Computed values

Q: What does optB88-vdW give for SiGe (space group P-6m2)?
A: The bulk modulus is 71 GPa.

Task: estimate the PET-OMat-S (machine-learned potential) result for Zr2SeS (space group Ama2).
Answer: bulk modulus 58 GPa

Q: What does PET-OMat-S (machine-learned potential) give for Nb4Ti4Ru4Al3Ga (space group P-43m)?
A: The bulk modulus is 167 GPa.

Q: What does rVV10 give for Br (space group Cmce)?
A: The bulk modulus is 18 GPa.
Measurements on it find a bulk modulus of 14.3 GPa (solid).

Q: What does SevenNet-0 (machine-learned potential) give for InSn3Ni4 (space group Cm)?
A: The bulk modulus is 107 GPa.

Task: estimate the DFT (PBEsol) result for Hf2CTe (space group P63/mmc).
Answer: bulk modulus 158 GPa

Task: estimate the MACE-MPA-0 (machine-learned potential) result for Sn3In2Pd3 (space group R-3m).
Answer: bulk modulus 70 GPa

Task: estimate the DFT (PBEsol) result for AlIn5P4Sb2 (space group P3m1) (keeping the In5AlAs4Sb2 lattice).
Answer: bulk modulus 41 GPa

Q: What does PET-MAD-S 1.6 (machine-learned potential) give for Al3GaBSb5 (space group R3m)?
A: The bulk modulus is 55 GPa.

Q: What does MACE-MPA-0 (machine-learned potential) give for InMnTi2 (space group P4/mmm) (remark: doubtful: it relaxed to a cell whose proportions differ from the given one's by over 8%)?
A: The bulk modulus is 102 GPa.

Q: What does MACE-MPA-0 (machine-learned potential) give for Ru2MnY2 (space group Immm)?
A: The bulk modulus is 99 GPa.

Q: What does DFT (r2SCAN) give for SnMgF6 (space group R-3)?
A: The bulk modulus is 24 GPa.